Simulation summary

We ran MS1 on the point defect Cu_Ir in tetragonal LaIrSiP (space group P4/nmm) (sublattice concentration 1/8) and found that its electronic density of states near the Fermi level (within about 0.4 eV) is 0.370 states/eV per atom.
We ran DFT (PBEsol) on Pt2Au (space group I4/mmm) and found that its atomic volume is 15.7 A^3/atom.
When the monoclinic CsRbIn2O2(010) surface (space group Cm) (d_slab = 7.1 Å) is calculated with HSE06 hybrid DFT (remark: doubtful: the cells may differ in a second way, such as a distortion that only some of them made, so their differences needn't come from the stated change), the conduction band minimum below the vacuum level is 1.97 eV.
When a two-dimensional structure of orthorhombic PdF4 (space group Cmce) (2 monolayers) is calculated with MS1, the electronic density of states near the Fermi level (within about 0.2 eV) is 0.373 states/eV per atom.